Calculated properties

Q: What does DFT-HSE06 give for the Al1 As1 S1 Zn1 (11$\bar{2}$0) surface [R3m] (slab thickness = 3.9 Å)?
A: The calculated band gap is 3.45 eV.

Q: What does DFT-HSE06 give for the (110) surface of La2AsTe [P4/mmm] (6.3 Å film)?
A: The work function is 2.94 eV.

Q: What does DFT-r2SCAN give for Hg$_{\mathrm{i}}$ (q = 0) in F6 Hg1 Li1 Rb1 [P312] (periodic cell with 27 atoms)?
A: The electronic density of states near the Fermi level (within about 0.4 eV) is 0.433 states/eV per atom.

Q: What does r²SCAN+SOC give for the Mo1 Ta1 W2 (010) surface [Immm] (slab thickness = 4.5 Å)?
A: The work function is 4.59 eV.

Task: estimate the DFT-PBEsol result for the Mo1 W2 (100) surface [I4/mmm] (slab thickness = 11.0 Å).
Answer: electronic density of states near the Fermi level (within about 0.2 eV) 0.924 states/eV per atom

Task: estimate the DFT-HSE06 result for a (100) film of Fe4 Ge2 Y1 (≈7-Å-thick layer).
Answer: electronic density of states near the Fermi level (within about 0.2 eV) 0.456 states/eV per atom, electron spin polarization in an energy window around E$_{F}$ 4.38 % and largest atomic spin magnetic moment 3.025 μ_B

Task: estimate the DFT (LDA) result for a sheet of In1 Sn1 Te1 [R$\bar{3}$m] (2L).
Answer: conduction band minimum below the vacuum level 4.84 eV

Task: estimate the HISS+SOC result for a sheet of CaTlI3 [P21/m] (4 layers).
Answer: calculated lowest direct bandgap 3.873 eV

Task: estimate the DFT-r2SCAN result for Ta2Nb3Ru [Cmmm].
Answer: cell parameter a 4.575 Å, b-axis lattice constant 13.71 Å, c-axis length 6.570 Å, crystal density 11.95 g/cc, average nearest-neighbor distance 2.781 Å and min. internuclear distance 2.754 Å

Task: estimate the HSEsol+SOC result for the Au3 Ba1 Si1 (100) surface [I4mm] (slab thickness = 4.7 Å) (remark: doubtful: it includes the strain energy of another functional's geometry).
Answer: E$_{surf}$ 0.80 J m⁻²

Q: What does DFT-PBEsol give for the Pt1 V2 (001) surface [I4/mmm] (slab thickness = 11.8 Å)?
A: The E$_{surf}$ is 3.49 J m⁻².

Task: estimate the DFT-HSE06 result for Au7 Cu1 In2 Sb2 [C2/m].
Answer: electronic density of states near the Fermi level (within about 0.4 eV) 0.313 states/eV per atom

Task: estimate the SevenNet-0 (machine-learned potential) result for Cd4 S5 Zn1 [I$\bar{4}$].
Answer: single-crystal elastic constant C44 25.30 GPa and VRH Poisson's ratio 0.361

Q: What does r²SCAN+rVV10 give for Cu$_{\mathrm{Co}}$ (q = 0) in Co3 Cu1 Ni2 S8 [R3m] (28-atom supercell, elemental reference states) (remark: doubtful: it includes the strain energy of another functional's geometry)?
A: The defect formation energy is 1.53 eV.

Q: What does PBEsol+DMFT give for C1 Fe1 P1 Ru1 Sc1 [Cmc2$_{1}$]?
A: The largest persistent d-electron local moment in the paramagnet is 0.225 μ_B, the highest instantaneous on-site magnetic moment of the d electrons is 1.709 μ_B and the quasiparticle mass renormalisation is 1.221.

Q: What does PET-OMat-S (machine-learned potential) give for the (100) surface of HfTiTa2Ge2 [I4mm] (5.7 Å film)?
A: The E$_{surf}$ is 2.09 J m⁻².

Task: estimate the DFT-HSE06 result for the Heusler MgPd$_{2}$Sb (110) surface (slab thickness = 9.1 Å).
Answer: work function 4.32 eV

Q: What does DFT-PBEsol give for a vanadium substitutional on zirconium in Ba1 O3 Zr1 [I4/mcm] (1/8 substitution)?
A: The net spin magnetic moment per cell is 1 μ_B and the largest atomic spin magnetic moment is 0.772 μ_B.

Task: estimate the DFT-PBEsol result for C5 Hf2 W1 Zr2 [R3m].
Answer: electronic density of states near the Fermi level (within about 0.4 eV) 0.232 states/eV per atom

Task: estimate the DFT-PBEsol result for Va$_{\mathrm{Al}}$ (q = 0) (6-fold site) in Al2 S3 [C2/m] (periodic cell with 60 atoms) (remark: doubtful: the moment doesn't fit the electron count, so bands are partly filled on this k-mesh).
Answer: net spin magnetic moment per cell 1.985 μ_B and largest atomic spin magnetic moment 0.208 μ_B

Q: What does DFT-r2SCAN give for Ge3 Si1 [Pmma]?
A: The calculated largest gap near E$_{F}$ is 0.558 eV and the calculated gap between the highest occupied and lowest unoccupied levels is 0.558 eV.

Q: What does SCAN give for Si$_{\mathrm{Rh}}$ (q = 0) (next to 6 Rh, 2 Si and 4 Ti) in Rh5 Si1 Ti2 [Pbam] (periodic cell with 32 atoms)?
A: The electronic density of states near the Fermi level (within about 0.4 eV) is 0.356 states/eV per atom.

Q: What does DFT-HSE06 give for Pb$_{\mathrm{B}}$ in B1 N1 [F$\bar{4}$3m] (1/27 substitution) (remark: doubtful: it includes the strain energy of another functional's geometry)?
A: The substitutional energy is 17.40 eV.

Q: What does r²SCAN+SOC give for the Pd2 Si1 (111) surface [Fm$\bar{3}$m] (slab thickness = 13.1 Å)?
A: The E$_{surf}$ is 1.02 J m⁻².

Q: What does DFT-r2SCAN give for Zn$_{\mathrm{Cd}}$ (q = 0) in Cd1 S2 Te1 Zn2 [P3m1] (periodic cell with 24 atoms)?
A: The mean outward NN displacement Δr around the defect is -0.155 Å and the max. displacement of host atoms is 0.167 Å.

Q: What does DFT (LDA) give for As$_{\mathrm{P}}$ in Au1 P1 Se4 [P$\bar{1}$] (1/6 substitution)?
A: The calculated largest gap near E$_{F}$ is 0.732 eV and the calculated gap between the highest occupied and lowest unoccupied levels is 0.732 eV.

Q: What does N12 give for Ga$_{\mathrm{Nb}}$ in Au2 Nb1 [P6/mmm] (1/9 substitution) (remark: doubtful)?
A: The substitutional energy is 0.78 eV.

Q: What does SG4 give for the Cu1 Rh4 Zr5 (110) surface [P4/mmm] (slab thickness = 9.3 Å)?
A: The electronic density of states near the Fermi level (within about 0.2 eV) is 0.833 states/eV per atom.

Task: estimate the rVV10 result for Br$_{\mathrm{F}}$ in F1 Pt1 S4 [P$\bar{1}$] (1/4 substitution).
Answer: calculated largest gap near E$_{F}$ 1.457 eV and calculated gap between the highest occupied and lowest unoccupied levels 1.457 eV

Q: What does rVV10 give for InGaS2Se [Cmc21]?
A: The lowest q = 0 optical phonon frequency ν$_{opt}$ (minus sign if imaginary) is 36.41 1/cm.

Task: estimate the DFT-HSE06 result for the Al6 Cu1 Rh5 (001) surface [Immm] (slab thickness = 12.8 Å).
Answer: work function 4.79 eV

Q: What does r²SCAN+rVV10 give for a neutral Co vacancy in LaCoGeN [P4/nmm] (32-atom cell, from the pure elements)?
A: The defect formation energy is 1.43 eV.